Computed values

SrZr<sub>0.375</sub>Hf<sub>0.625</sub>O<sub>3</sub> (space group Pnma), disordered solid solution; hybrid DFT (HSE06); calculated band gap: 5.70 eV
Ti<sub>3</sub>VN<sub>4</sub> (space group Pm-3m), cobalt dissolved at low concentration; DFT (r2SCAN) (remark: it replaces V; with a chemical potential of -1.68 eV for the replaced atom); solution energy referenced to the solute's elemental chemical potential: 0.70 eV
Sr3Te2S (space group I4/mmm), N on S's site; r²SCAN+rVV10 with HSE06 band edges; ZPL (e⁻ capture at q = 0): 1.51 eV; lattice relaxation energy for electron capture by the 0 charge state: 0.69 eV; average vibrational quantum for electron capture by a centre of charge 0: 17 meV; lower bound on the electron–phonon coupling strength (Huang–Rhys S) for electron capture at defect charge 0: 39.9; classical energy barrier to non-radiative electron capture by the defect in charge state 0: 0.25 eV; E<sub>em</sub> (radiative e⁻ capture, initial charge 0): 0.83 eV
Cu1.5Ag1.5PSe4 (space group Pmn21), random alloy; DFT (r2SCAN); formation energy per atom: -0.17 eV per atom
CuMg<sub>2</sub>InS<sub>4</sub> (space group I-42m), Zn on the Cu site (ZnCu); r²SCAN with HSE06 band edges (remark: further charges may be stable); no. of unpaired electrons for defect charge +1: 0.00; no. of unpaired electrons for defect charge 0: 1
HfSiO<sub>4</sub> (space group I4<sub>1</sub>/amd), Al–N defect pair (AlSi–NO); DFT (r2SCAN) (remark: Al_Si–N_O(+6) has rearranged away from the named sites; Al_Si–N_O(+6) may not be converged); metastable (6+/5+) transition level above the valence band: 0.29 eV
Nb<sub>2</sub>MoO<sub>8</sub> (space group P1), Fe on the Nb site (FeNb), at (0.37, 0.13, 0.26), Wyckoff 1a; r²SCAN with HSE06 band edges; (1+/0) donor level above the valence band: 0.68 eV; (1+/0) donor level below the conduction band: 2.61 eV; (0/1-) acceptor level above the valence band: 1.32 eV; (0/1-) acceptor level below the conduction band: 1.97 eV; (1-/2-) double acceptor level above the valence band: 1.98 eV; (1-/2-) double acceptor level below the conduction band: 1.31 eV
Cu2CdGeTe2S2 (space group C2), Er on Cd's site; r²SCAN with HSE06 band edges (remark: further charges may be stable; 4f levels left out); (1+/1-) transition level above the valence band: 0.95 eV; (1+/1-) transition level below the conduction band: 0.09 eV
NiV<sub>2</sub>Se<sub>6</sub> (space group C2/m); r²SCAN+rVV10; exfoliation energy: 23.9 meV/Å^2; layer exfoliation energy (ΔE<sub>exf</sub>): 78 meV per atom; density of states D(E<sub>F</sub>) of the free-standing layer: 0.25 per eV per atom; energy overlap between the valence and conduction bands of a single layer: 0.50 eV; monolayer WF: 5.30 eV
rutile GeO<sub>2</sub>, diffusion of Ge-site Sr via Ge vacancies, 6- charge state; hybrid DFT (HSE06) (remark: The guest and the vacancy have formal charges of one sign, so they may repel, and be kept together only by the definition); E<sub>mig</sub> along [1 1 0]: 2.50 eV; energy of the highest saddle point for an impurity jump: 2.13 eV
beta-Li<sub>3</sub>PO<sub>4</sub>, Cl on the O site (ClO), 4b position, fractional coordinates 0.21, 0.69, 0.4, optimal growth conditions for forming the defect; r²SCAN with HSE06 band edges; defect formation energy with E<sub>F</sub> halfway between the VBM and CBM: 2.38 eV
LiScF<sub>4</sub>(1 0 1) (space group I4<sub>1</sub>/a), outermost layer F, subsurface F, Li and F; DFT (r2SCAN); occupied surface-state level above the bulk VBM: 0.53 eV; direction-averaged surface stress (tensile positive): 0.5 N/m
YAlO3 (space group Pnma), (001) surface, ending in 2 O over O, from the bulk band edges; hybrid DFT (HSE06); IP: 7.52 eV
KCuS (space group Pnma), F on the S site (FS); r²SCAN+rVV10 with HSE06 band edges; free-to-bound emission linewidth at 300 K (hole capture in charge state 0): 0.51 eV
diamond cubic Si (space group Fd-3m), Ge–Cr defect pair (Ge<sub>Si</sub>–Cr<sub>i</sub>); hybrid DFT (HSE06); net magnetic moment of the defect with charge +1: 5 Bohr magnetons
ordered Mg<sub>0.125</sub>Cd<sub>0.875</sub>Te (space group F-43m); r²SCAN+rVV10; calculated band gap: 1.37 eV
InCrO<sub>4</sub>(0 0 1) (space group Cmcm), outermost layer a half-occupied layer of In, subsurface O; r²SCAN+U; vertical relaxation of surface indium (negative towards the centre of the slab): 0.22 Å
Ca3(PO4)2 (space group R-3m), (01-12) surface, ending in O over Ca, O and P, from the bulk band edges; hybrid DFT (HSE06); IP: 7.87 eV
zincblende InP, P–P defect pair (PIn–PIn); hybrid DFT (HSE06); net magnetic moment of the defect with charge +2: 0 Bohr magnetons; net magnetic moment of the defect with charge 0: 0 Bohr magnetons; net magnetic moment of the defect with charge -2: 0 Bohr magnetons
Ta<sub>3</sub>N<sub>5</sub> (space group Cmcm), S on the N site (SN), on the 8f position with (x, y, z) = (0, 0.05, 0.12); hybrid DFT (HSE06); (1+/0) donor level above the valence band: 2.24 eV; (1+/0) donor level below the conduction band: 0.00 eV
C<sub>2</sub>H<sub>10</sub>N<sub>2</sub>O<sub>6</sub>P<sub>2</sub>Zn<sub>2</sub> (space group P2<sub>1</sub>/c), F on the O site (FO), on the 4e position, fractional coordinates 0.43, 0.73, 0.2; hybrid DFT (HSE06); (1+/1-) transition level above the valence band: 4.21 eV; (1+/1-) transition level below the conduction band: 2.88 eV
monoclinic HfO<sub>2</sub> (space group P2<sub>1</sub>/c), Sn–F defect pair (Sn<sub>Hf</sub>–F<sub>i</sub>); DFT (r2SCAN) (remark: Sn_Hf–F_i can rearrange into a lower defect); metastable (1-/2-) double acceptor level above the valence band: 4.04 eV; metastable (2-/3-) triple acceptor level above the valence band: 3.52 eV
GeBi<sub>2</sub>Po<sub>4</sub> (space group R-3m); r²SCAN+rVV10; monolayer EA: 4.16 eV; layer thickness z<sub>max</sub> − z<sub>min</sub> from atomic coordinates: 11.34 Å; relaxation strain of the exfoliated layer: -0.8 %; interlayer distance in the bulk crystal: 14.00 Å; closest interlayer contact distance: 3.75 Å
Ti<sub>2</sub>Sn(0001) (space group P6<sub>3</sub>/mmc), outermost layer a half-occupied layer of Ti, subsurface TiSn; DFT (r2SCAN); vertical relaxation of surface titanium (negative towards the centre of the slab): -0.36 Å
CuMgVO<sub>4</sub>(1 1 1) (space group Cmcm), outermost layer a half-occupied layer of MgO<sub>2</sub>, subsurface Cu; DFT (r2SCAN); occupied surface-state level above the bulk VBM: 0.19 eV; direction-averaged surface stress (tensile positive): -1.0 N/m
zincblende ZnSe, diffusion of interstitial Br, 1+ charge state; DFT (r2SCAN); barrier to long-range migration in three dimensions: 0.66 eV
MgSeO<sub>4</sub> (space group Cmcm), O vacancy (VO), on the 8f position with (x, y, z) = (0, 0.24, 0.04); hybrid DFT (HSE06) (remark: further charges may be stable); (1+/0) donor level above the valence band: 0.78 eV; (1+/0) donor level below the conduction band: 4.56 eV
ordered Sr<sub>0.5</sub>Ca<sub>1.5</sub>Ge (space group Pmc2<sub>1</sub>), Li on the Sr site (LiSr), in the growth regime where the defect forms most readily; r²SCAN with HSE06 band edges; E<sub>form</sub> at the VBM (q = 0): 0.95 eV; E<sub>form</sub> at the VBM (q = -1): 0.96 eV
ZrTaSi (space group I4/mcm), disordered solid solution; DFT (r2SCAN); formation energy per atom: -0.69 eV per atom
BaS2 (space group C2/c), interstitial H; r²SCAN+rVV10 with HSE06 band edges; (1+/0) donor level above the valence band: 1.40 eV; (1+/0) donor level below the conduction band: 1.31 eV; (0/1-) acceptor level above the valence band: 1.45 eV; (0/1-) acceptor level below the conduction band: 1.25 eV
alpha-La<sub>2</sub>WO<sub>6</sub>(1 1 0), outermost layer O, subsurface 2 O, a half-occupied layer of W, La<sub>2</sub>O, 2 O, O and LaO<sub>2</sub>; DFT (r2SCAN); vertical relaxation of surface oxygen (negative towards the centre of the slab): 0.07 Å
CaTiSiO5 (space group C2/c), Al on Ti's site, in the growth that favours it most; r²SCAN with HSE06 band edges; E<sub>form</sub> at the VBM (q = +2): -0.66 eV; E<sub>form</sub> at the VBM (q = 0): 1.45 eV; E<sub>form</sub> at the VBM (q = -1): 2.67 eV